Simulation summary

TaSi2/Si(111), with interfacial Sn; r2SCAN with HSE06 band edges (remark: this method failed its lab check); Schottky barrier to the conduction band: 0.43 eV; Schottky barrier to the valence band: 0.69 eV
Pb on GaSb(110); r2SCAN with HSE06 band edges (remark: this method failed a lab check: a barrier's change between two contacts on one III–V crystal; this method failed a lab check: a barrier's change between two nitrides or other such compounds on Si or Ge); Schottky barrier to the conduction band: 0.52 eV; Schottky barrier to the valence band: 0.01 eV
cubic Sc3InN(111) deposited on trigonal ZrS2(0001); r2SCAN+rVV10 with HSE06 band edges (remark: this method failed a lab check: a barrier's change between two metals on one substrate); Schottky barrier to the conduction band: 0.25 eV; Schottky barrier to the valence band: 1.42 eV
ScAs on AlAs(110); r2SCAN with HSE06 band edges (remark: this method failed a lab check: a barrier's change between two contacts on one III–V crystal; this method failed a lab check: a barrier's change between two nitrides or other such compounds on Si or Ge); Schottky barrier to the conduction band: 1.20 eV; Schottky barrier to the valence band: 0.80 eV
Cd/c-BN(001); r2SCAN with HSE06 band edges (remark: this method failed its lab check); Schottky barrier to the conduction band: 3.38 eV; Schottky barrier to the valence band: 2.40 eV
the interface of MoSi2(001) on Si(110); HSE (remark: an idealized interface; the same calculation in r2SCAN failed its lab check); electron Schottky barrier height: 0.70 eV; hole Schottky barrier height: 0.45 eV
Cr(110) on top of AlF3(11−20); r2SCAN+rVV10 with HSE06 band edges; Schottky barrier to the conduction band: 3.33 eV
Pb/N-terminated diamond(100); r2SCAN with HSE06 band edges (remark: this method failed its lab check); Schottky barrier to the conduction band: 3.42 eV; Schottky barrier to the valence band: 1.88 eV
I4/mmm Pt2Si(112) on P42/mnm SnO2(100); r2SCAN+rVV10 with HSE06 band edges (remark: this method failed a lab check: a barrier's change between two metals on one substrate); Schottky barrier to the conduction band: 0.04 eV; Schottky barrier to the valence band: 2.82 eV
CuS/Ge(111); r2SCAN with HSE06 band edges (remark: this method failed its lab check); Schottky barrier to the conduction band: 0.52 eV; Schottky barrier to the valence band: 0.13 eV
hexagonal Ru7B3(11-20) deposited on cubic BAs(110); r2SCAN+rVV10 with HSE06 band edges (remark: this method failed a lab check: a barrier's change between two metals on one substrate); Schottky barrier to the conduction band: 1.29 eV; Schottky barrier to the valence band: 0.46 eV
Pb(111) on top of NaCl(110); r2SCAN+rVV10 with HSE06 band edges; Schottky barrier to the conduction band: 2.76 eV
ScRh3/ZnO(0001); r2SCAN with HSE06 band edges (remark: this method failed its lab check); Schottky barrier to the conduction band: -0.31 eV; Schottky barrier to the valence band: 2.81 eV
Ni2Si on 6H-SiC(000-1); r2SCAN with HSE06 band edges (remark: this method failed its lab check); Schottky barrier to the conduction band: 0.81 eV; Schottky barrier to the valence band: 2.10 eV; vs expt.: Ni2Si on SiC (4H): Schottky barrier for holes 0.75 eV (1e+20 carriers per cm³, annealed ohmic contact, Al-implanted p-type (Al concentration given), thermionic field emission fit, contact resistivity vs temperature); Ni2Si on SiC (6H): Schottky barrier for electrons 1.3 eV (film, low-doped n-type)
trigonal Ti2O(10-10) deposited on tetragonal PtS(110); r2SCAN+rVV10 with HSE06 band edges (remark: this method failed a lab check: a barrier's change between two metals on one substrate); Schottky barrier to the conduction band: 0.39 eV; Schottky barrier to the valence band: 1.18 eV
TaSi2/In2AsP(110); r2SCAN with HSE06 band edges (remark: this method failed a lab check: a barrier's change between two contacts on one III–V crystal; this method failed a lab check: a barrier's change between two nitrides or other such compounds on Si or Ge); Schottky barrier to the conduction band: -0.16 eV; Schottky barrier to the valence band: 0.91 eV